Simulation summary

At the RPBE on r2SCAN geometries level, an antimony substitutional in rhenium (Re) in P63/mmc (remark: not checked against measurements) shows a solution energy of Sb relative to bulk Sb of 1.57 eV.
According to ωB97M-V//ωB97X-D3(BJ), the gas-phase dissociation Ni(Me-amd)2⁻ → Ni(Me-amd)⁻ (rearranged) + Me-amd (Me-amd: N,N'-dimethylacetamidinato) (remark: not checked against measurements; spin-contaminated; lacks the spin-orbit correction) has a dissociation energy D_0 of 3.42 eV.
According to TASK, O vacancy with 2 added H atoms near the amorphous Hf0.5Zr0.5O2/amorphous SiO2 interface (1.2 angstroms inside the Hf0.5Zr0.5O2 (amorphous) from interface 1) (remark: one site in one model; a metastable level in HSE06; the passivant doesn't stay bonded at the defect; a nearby site is lower; a lower state of another sort isn't counted; its depth differs with its charge; the same calculation in HSE06 missed its lab check) has a +4/+3 CTL referenced to the VBM of amorphous Hf0.5Zr0.5O2 of 3.88 eV.
According to r2SCAN meta-GGA, an O atom (bonded to 1 In and 3 Zn; 3.19 Å from the defect) at an O vacancy holding one H (charge +1; as H on metal; the missing O was bonded to 3 In and 1 Zn; nearest metals Zn at 1.8 Å, In at 2.2 Å, In at 2.3 Å, In at 2.8 Å and In at 2.9 Å) in amorphous ternary oxide containing indium and zinc in a mole ratio of 1 to 1 (remark: not checked against measurements; a learned potential made the glass; without the cell's charged background, about 0.2 eV higher per unit of positive charge; with the core hole its sign may differ) has an initial-state O 1s core-level shift (CLS) from the mean O binding energy in the defect-free film of 0.62 eV and an O 1s binding energy shift without final-state effects, relative to the same atom in the absence of the defect of -0.12 eV.
According to r2SCAN meta-GGA, an O atom (neighbours Ga at 1.93 Å (which has 4 O), In at 2.10 Å (4 O), In at 2.26 Å (5 O), In at 2.29 Å (4 O); 5.27 Å from the defect) at an O vacancy holding one H (charge 0; as H on metal; the missing O was bonded to 2 In and 1 Ga; nearest metals Ga at 2.1 Å, In at 2.4 Å, In at 2.8 Å, In at 3.2 Å and In at 3.5 Å) in amorphous oxide with a metal composition of In:Ga:Zn = 10:1:1 (remark: not checked against measurements; a learned potential made the glass; it may ionize in a larger cell; this form is never the stable one in HSE06) has an A_iso(¹⁷O) of -97.0 MHz, a principal ¹⁷O hyperfine coupling constant of smallest magnitude of -87.0 MHz, an intermediate-magnitude principal value of the ¹⁷O hyperfine tensor of -88.0 MHz and a principal ¹⁷O hyperfine coupling constant of largest magnitude of -117 MHz.
According to HSE06 ΔSCF on r2SCAN+rVV10 geometries, a C atom (in C5H5O3Ru; bonded to H, 2 C and Ru; one of 3 alike) of the adsorbed product of the step O-Ru(C5H5)* + O3 → O-Ru(C5H5O3)* (earlier: RuCp2 binds at O-H and loses Cp as CpH) on α-cristobalite SiO2 (101) with silanol number α_OH = 4.9 nm⁻² (single silanols) (adsorbate coverage of 0.61 per nm²) (remark: its lab check passed, but had no case like this; the product may have lower forms) has a C 1s core ionization energy (relative to the vacuum level of the surface with no adsorbate, calibrated using one experimental peak) of 290.40 eV.
At the r2SCAN meta-GGA level, the Mn-S complex formed by replacing two Cu atoms with one Mn and one S in copper (Cu) in Fm-3m (108-atom host supercell) (remark: this method missed its lab check on indium's pairs in Cu and Ag) shows a binding energy of the lowest-energy configuration found (positive = attractive) of 0.107 eV.
According to r2SCAN meta-GGA, (Zn, Zr) co-doped layered hexagonal Al0.75Sc0.25N with 2.08% Zn and 2.08% Zr on the cation sites, layers held flat (fully relaxed, single Al34Sc12ZrZnN48 SQS) (remark: not checked against measurements) has a cell length a of 3.408 angstrom and a lattice constant c of 4.292 angstrom.